Computed values

When Si (Cmcm) is measured, the band gap is 1.3 eV (Si24, orthorhombic, direct, approximate value). We ran DFT-PBE on open-framework silicon (Si24) and found that its calculated band gap is 0.51 eV.
When VMoSe3S (P3m1) is calculated with PBE+D3(BJ), the calculated band gap is 0.00 eV.
We ran HSE06@PBE on monoclinic ordered Ga₀.₂₅Al₀.₇₅As₀.₂₅Sb₀.₇₅ (Cm, monoclinic) (+2% biaxial (100) strain at constant perpendicular cell length) and found that its calculated band gap is 0.77 eV.
We ran r²SCAN0 on trigonal ordered Sc₀.₅Al₀.₅N (P3̄m1, trigonal) and found that its calculated band gap is 2.31 eV.